With rev-vdW-DF2, we obtain for atomic F on the stepped Ir(211) surface (the most weakly bound atom of an adsorbed layer of 5.5 F atoms/nm² (4 per cell), with the others left on the surface, most stable site) an imaginary vibrational frequency of F in the fixed host (lowest of three modes) of 42 cm⁻¹, a vibrational frequency of F in the fixed host (middle of three modes) of 146 cm⁻¹ and a vibrational frequency of F in the fixed host (highest of three modes) of 573 cm⁻¹.

With PBE0-D3(BJ)//ωB97X-D3(BJ), we obtain for the gas-phase protolysis MoH2(EtCp)2 + HCOOH → MoH2(EtCp)(HCOO) + EtCpH (EtCpH: 1-ethylcyclopentadiene) (remark: the same calculation in ωB97M-V missed its lab check on transition metals' reaction enthalpies) a reaction enthalpy at 298 K of 157.4 kJ/mol.

With harmonic transition-state theory on rev-vdW-DF2, we obtain for bond scission in Si2Cl6* yielding SiCl2SiCl3* + Cl* on Si-terminated NbSi2(10-12) after adsorption of an additional 13.7 Si atoms nm⁻² (1.53 nm² cell) (remark: this method missed its lab check on clean surfaces' barriers; the layer has a lower arrangement that the search missed; may be too fast, as any rise to the separated fragments isn't counted) a log10 of the forward rate constant in s⁻¹ (200 °C) of 9.7, a log10 of the forward rate constant in s⁻¹ (300 °C) of 10.1, a log10 of the forward rate constant in s⁻¹ (400 °C) of 10.4 and a log10 of the reaction probability per collision from the gas (300 °C) of -1.9.

Calculations on an O atom (bonded to 2 In and 2 Zn; 3.44 Å from the defect) at an O vacancy holding one H (charge +1; as H on metal; the missing O was bonded to 2 In and 2 Zn; nearest metals Zn at 1.9 Å, In at 2.2 Å, In at 2.3 Å, Zn at 2.7 Å and In at 3.8 Å) in amorphous In-Zn mixed oxide with a molar In-to-Zn ratio of 5:1 with r²SCAN (remark: such values missed their lab check; a learned potential made the glass) yield a quadrupole coupling C_Q of ¹⁷O of 2.64 MHz and a field-gradient asymmetry η of 0.86.

With RPBE, we obtain for a single Ir adatom at an A step (with a square microfacet) of Pt(111) (remark: the same calculation in r2SCAN+rVV10 missed its lab check on metal adatoms; functionals disagree on its spin) an adsorption energy at the step's foot, from the free atom (negative if bound) of -5.275 eV.

Calculations on SiH2I2 adsorbed on bare AlN(10-10) (coverage 1.08 per nm², intact) with r²SCAN+rVV10 (remark: not checked against measurements; at best metastable, as a reacted form is lower in r2SCAN+rVV10) yield an adsorption energy (negative if bound) of -3.29 eV.

Calculations on an O atom (neighbours Ga at 2.02 Å (which has 5 O), In at 2.11 Å (4 O), In at 2.14 Å (5 O); 2.54 Å from the defect) at an O vacancy (charge 0; the missing O was bonded to 2 In and 2 Ga; nearest metals Ga at 1.6 Å, In at 2.0 Å, In at 2.2 Å, Ga at 2.2 Å and Zn at 3.5 Å) in amorphous multicomponent oxide with In, Ga and Zn cations in a mole ratio of 2:3:1 with r²SCAN (remark: not checked against measurements; a learned potential made the glass; with the core hole its sign may differ) yield an initial-state O 1s binding-energy shift (relative to its element's mean in the defect-free film) of 0.15 eV and an initial-state O 1s binding-energy shift (relative to the same atom without the defect) of 0.34 eV.

With HSE06 on r²SCAN geometries, we obtain for a Zn atom (neighbours O at 1.82, 1.95, 2.01 and 2.12 Å; nearest metal Ga at 2.83 Å; 3.87 Å from the defect) at interstitial H (charge +1; as a hydroxyl; nearest metals Zn at 2.5 Å, In at 2.5 Å, Ga at 2.7 Å, In at 2.7 Å and In at 2.9 Å) in amorphous In-Ga-Zn oxide (In:Ga:Zn = 2:1:1) (remark: such values missed their lab check; a learned potential made the glass; includes a lasting rearrangement of the glass) a quadrupole coupling C_Q of ⁶⁷Zn of -32.2 MHz and a field-gradient asymmetry η of 0.57.

Calculations on one triplet O2 molecule in Si30B8O72 glass (a borosilicate with cation ratio B:Si = 4:15) (at one cell's bottleneck, in a ring of 6 Si, 2 B and 8 O atoms, centred 2.05 Å from the nearest atom of the undisturbed glass, closest contact O to O 2.43 Å) with PBE0-D3(BJ) on r²SCAN+rVV10 geometries (remark: not checked against measurements; the glass is a bond-switching model; the search can miss sites where the gas takes an electron or reacts) yield a barrier to permeation (highest point of the easiest path through the glass, relative to the free gas) of 0.96 eV and a barrier to diffusion (highest point of the easiest path through the glass, relative to the lowest site) of 1.18 eV.

With DD-PBE0 on HSE06 geometries, we obtain for the scandium–vacancy complex (ScGa–VGa) in gallium nitride (charge 0, spin 3/2, about Cs symmetry, nucleus: Ga with 4 N at 1.93 to 1.94 Å, 1.94 Å from the atom with the most spin, mean of 2 alike) (remark: the isotropic part lacks core polarization) an isotropic ⁶⁹Ga hyperfine coupling a of -30.6 MHz and an axial ⁶⁹Ga hyperfine coupling b (A∥ = a + 2b) of 1.23 MHz.

With r²SCAN+rVV10, we obtain for a Ti monomer on Au(111) (remark: the adatom is metastable, as it's lower once it enters or rearranges the surface) a distance to the nearest Au atom (at its lowest site) of 2.53 Å, a height above the clean surface's outermost atom (at its lowest site) of 1.80 Å, a Bader charge (at its lowest site) of 1.25 e and a magnitude of its Hirshfeld spin moment (at its lowest site) of 1.78 μB.

Calculations on an O atom (bonded to 2 In and 1 Ga; 2.75 Å from the defect) at an O vacancy with one H 3.5 Å away (charge -1; as H on metal; the missing O was bonded to 2 In and 1 Zn; the metals nearest to the vacant site are In at 1.6 Å, Zn at 1.7 Å, Zn at 1.8 Å, In at 3.6 Å and Zn at 4.0 Å) in amorphous In-Ga-Zn oxide (In:Ga:Zn = 2:1:2) with LAK on r²SCAN geometries (remark: such values missed their lab check; a learned potential made the glass; metals trap two of the electrons, and in HSE06 such forms are almost never as stable as charge +1) yield a quadrupole coupling C_Q of ¹⁷O of 5.46 MHz.

Calculations on Pd diffusion along the Σ5 (210)[001] symmetric tilt grain boundary in fcc Cu with PBEsol (remark: the same calculation in r2SCAN missed its lab check) yield a migration barrier of the pair of substitutional Pd and a vacancy on Cu sites (along [001]) of 0.80 eV, a migration barrier of the pair of substitutional Pd and a vacancy on Cu sites (along [1-20]) of 0.89 eV, a migration barrier of the Pd interstitial or interstitialcy (along [001]) of 1.23 eV and a migration barrier of the Pd interstitial or interstitialcy (along [1-20]) of 1.59 eV.

Calculations on a gain peak (mostly the antisymmetric deformation of CH3 bonded to N; the 3rd highest in wavenumber of 3 such) in the infrared difference spectrum (after less before, reacting groups only, field normal to the surface, 20 cm-1 line width) of the step Hf(NMe2)4 → Hf(NMe2)3* + NMe2* on Ru(0001), with a quarter layer of O in hcp hollows (2×2) (1.0 nm² cell) with r²SCAN+rVV10 (remark: such values missed their lab check in r2SCAN+rVV10; the product may have lower forms) yield a harmonic wavenumber of 1442 cm-1.

With r²SCAN, we obtain for the selenium–hydrogen complex (Se_S–H_i) in 2H-molybdenum disulfide (space group P63/mmc) (2H polytype, at the measured lattice, charge +1, atom: Mo with 5 S at 2.37 to 2.40 Å and 1 Se at 2.53 Å, 2.5 Å from the defect) a Bader charge of Mo (ground state) of 1.19 e and a change in the Bader charge of Mo (from the perfect crystal) of -0.05 e.

With r²SCAN + T-matrix and Boltzmann transport, we obtain for interstitial Fe in beta-Si3N4 (space group P63/m) (charge +2, 4 unpaired electrons, no free-carrier scattering, 1e20 defects/cm³, averaged over directions) (remark: this method missed its lab check on dopants that give free carriers; the defect's scattering is probably a little low; leaves out scattering by the defect's spin or reorientation; this method makes the pure crystal's conductivity far too high; a defect's relative effect may be much too large; rough, as an atom is too loosely held to be harmonic) a reduction of the lattice thermal conductivity at 300 K of 34 %.

With r²SCAN+rVV10, we obtain for CaO in the rock-salt structure with Be occupying 4 of the 16 Ca sites in the cell (one quasi-random cell, stress-free, space group P1) (remark: not checked against measurements) an effective coordination number of Ca of 5.6, a largest displacement of Ca from its ideal site of 0.42 Å and a largest displacement of O from its ideal site of 0.72 Å.

Calculations on a 4-layer stack of BN in Ab Bc Cb Ac stacking (sites lettered from the bottom, anions in capitals) with rev-vdW-DF2 (remark: not checked against measurements; this method probably binds layers somewhat too strongly) yield an interlayer binding energy (per interface) of 21.05 meV/Å².

Calculations on a platinum interstitial (Pt_i) in gallium phosphide with r²SCAN with HSE06 band edges (remark: a lower state may be missing; a further charge may be stable) yield a lowest stable charge of 0.00 e.

With r²SCAN, we obtain for an O atom (bonded to 3 Ga; 3.03 Å from the defect) at an O vacancy holding one H (charge +1; as H on metal; the missing O was bonded to 2 Ga and 1 Zn; nearest metals Ga at 1.7 Å, Zn at 3.0 Å, Ga at 3.0 Å, Ga at 3.2 Å and Ga at 3.5 Å) in amorphous Ga-Zn mixed oxide with a molar Ga-to-Zn ratio of 2:1 (remark: such values missed their lab check; a learned potential made the glass; includes a lasting rearrangement of the glass) a quadrupole coupling C_Q of ¹⁷O of 4.67 MHz and a field-gradient asymmetry η of 0.78.

Calculations on substitutional H at the Co site 0.1 Å below the Co/Si-terminated CoSi(100) surface (H sits at the side of the vacancy, whose formation is included) with rev-vdW-DF2 (remark: this method missed its lab check on pure metals) yield a segregation energy (from the like site 4.3 Å deep, negative if this site is favored) of -1.36 eV.

Calculations on a freestanding 0.8 nm (10-10) film of Pd2Al3 (space group P-3m1) (7 atomic layers, both faces Al-terminated, 300 K, current along [1-210]) with RPBE on rescaled r²SCAN geometries (remark: not checked against measurements) yield a ballistic conductance per width of 4.79 G₀/nm, a ballistic conductance per cross-sectional area of 0.456 ×10¹⁵ S/m², a ratio to the bulk's ballistic conductance per area of 0.835 and a ratio to the bulk's conductivity (at the same constant relaxation time) of 0.632.

With DD-PBE0, we obtain for one added water molecule, intact or split into two hydroxyls, in amorphous Ga-Zn oxide (Ga:Zn = 1:1) (at a site beside a void where it rests at charge 0 as two hydroxyls, with O bonded to Zn at 2.01 Å, Zn at 2.04 Å, Zn at 2.07 Å, and O bonded to Zn at 1.95 Å, Zn at 1.97 Å, Zn at 2.15 Å) (remark: a learned potential made the glass; not checked against measurements, and a related check on crystals missed; one site in one model; includes a lasting rearrangement of the glass) an energy as two hydroxyls less that as the whole molecule of -0.92 eV.

With r²SCAN with half a core hole, we obtain for an O atom (of a hydroxyl; neighbours Ga at 1.90 Å (which has 4 O), Ga at 1.90 Å (4 O); H at 0.969 Å; 0.97 Å from the defect) at interstitial H (charge +1; as a hydroxyl; nearest metals Ga at 2.5 Å, Ga at 2.5 Å, Ga at 2.8 Å, Zn at 3.1 Å and Zn at 3.3 Å) in amorphous Ga-Zn mixed oxide with a molar Ga-to-Zn ratio of 5:1 (1 eV broadening, energy scale calibrated to ZnO's measured peak) (remark: such values missed their lab check; a learned potential made the glass) an onset of the O K-edge absorption (where the cross-section reaches 0.25 Mb) of 534.86 eV, a centroid of the O K-edge absorption (over 528 to 548 eV) of 540.52 eV, a peak energy of the O K-edge absorption (1st of 2 peaks) of 537.3 eV and a peak energy of the O K-edge absorption (2nd of 2 peaks) of 539.6 eV.

Calculations on Si-substituted InAlP2 (P-4m2, 6.25% of In atoms replaced, dopant density 6.8×10²⁰ cm⁻³) (ordered alloy, periodic array of neutral dopants, at the undoped r2SCAN lattice) with r²SCAN (remark: not checked against measurements) yield a change from spin-orbit coupling in the Fermi level's depth in the band (undoped host with as many electrons in rigid bands) of 0.024 eV.

With HISS, we obtain for Ga_Al near the Al2O3/cation-terminated In0.5Ga0.5As(001) interface (2.0 Å into the amorphous Al2O3 from interface 2, the lower cation-terminated (001) face of In0.5Ga0.5As against Al2O3, at a site bonded to 4 O, Fermi level at the VBM of In0.5Ga0.5As, against α-Ga and fcc Al) (remark: one site in one model; includes a wider rearrangement of the stack; a hybrid's energy for a metal is a doubtful reference; not checked against measurements) a formation energy (charge 0) of 2.51 eV.

Calculations on an O vacancy filled by one H in amorphous In-Si-Zn oxide, In:Si:Zn atomic ratio 3:1:2 (Fermi level at the conduction band minimum, against ½O2 and ½H2) with HSE06 (remark: a learned potential made the glass; not checked against measurements; some of its traps are shallow in r2SCAN, and may ionise in a larger cell; at some sites another trap is over 1 eV lower) yield a standard deviation over sites of the formation energy (charge -1) of 0.46 eV.

Calculations on a surface Si atom (bonded to 3 Ge, and to C of the adsorbate; 0.4 Å below the adsorbate-free surface's top heavy atom) beside reacted ZnEt2 (split into C2H5Zn (on Ge) and C2H5 (on Si)) on Si0.5Ge0.5(100)-p(2×2) (clean, asymmetric-dimer model) (coverage 0.82 per nm²) with r²SCAN+rVV10 (remark: one random arrangement of the alloy; other products may be lower) yield a shortest bond length Si-Ge of 2.41 Å, a longest bond length Si-Ge of 2.45 Å and a bond length Si-C (to the adsorbate) of 1.89 Å.

With rev-vdW-DF2, we obtain for the decomposition of surface-bound MoOCl3 to surface-bound MoOCl2 and Cl on Mo(110) with 10.7 coadsorbed O atoms per nm² (1.12 nm² cell) (remark: this method missed its lab check on clean surfaces' barriers; the layer rearranges into a higher form than its reference, and a lower one may exist; an adsorbed state may be short-lived; it may split as it lands; a ligand has nearly left the adsorbed molecule; the layer has a lower arrangement that the search missed) an activation barrier from the adsorbed reactant of 0.39 eV.

Calculations on the beryllium–vacancy complex (BeC–VC) in carbon (space group Fd-3m) (net spin 0 μB at charge 0 and 1 μB at charge -1) with HISS (remark: such values missed their lab check) yield a relaxation energy (charge 0, from the geometry of charge -1) of 0.37 eV, a Huang Rhys factor (charge 0, from the geometry of charge -1) of 6.4, an effective phonon energy (charge 0, along the 0/-1 configuration coordinate) of 58 meV, a relaxation energy (charge -1, from the geometry of charge 0) of 0.36 eV, a Huang Rhys factor (charge -1, from the geometry of charge 0) of 5.1 and an effective phonon energy (charge -1, along the 0/-1 configuration coordinate) of 71 meV.

With r²SCAN+rVV10, we obtain for a surface Si atom (bonded to 3 Si and 4 Ti, and to Si of the adsorbate; 0.1 Å above the adsorbate-free surface's top heavy atom) beside reacted SiMeCl3 (split into CH3Cl2Si (on Si and Ti) and Cl (on Ti)) on clean C54-TiSi2(001) (coverage 0.64 per nm²) (remark: the thin slab distorts; the surface is metastable, as it has a lower form; other products may be lower) a shortest bond length Si-Si of 2.55 Å, a longest bond length Si-Si of 2.62 Å, a shortest bond length Si-Ti of 2.63 Å, a longest bond length Si-Ti of 2.95 Å and a bond length Si-Si (to the adsorbate) of 2.36 Å.

Calculations on the band of the O-H stretch of OH bonded to Hf (the higher in wavenumber of 2 such; one mode per cell) at the reacting site before the step O-HfCl(OH)2* + H2O → O-Hf(OH)3* + HCl (earlier: HfCl4 binds at O-H and loses Cl as HCl, then H2O replaces the grafted group's Cl with OH, releasing HCl (twice)) on SiO2(101) (α-cristobalite, 4.9 single silanols/nm²) (1.6 nm² cell) with r²SCAN+rVV10 (remark: not checked against measurements) yield an infrared intensity (per cell, field normal to the surface) of 4.7 km/mol.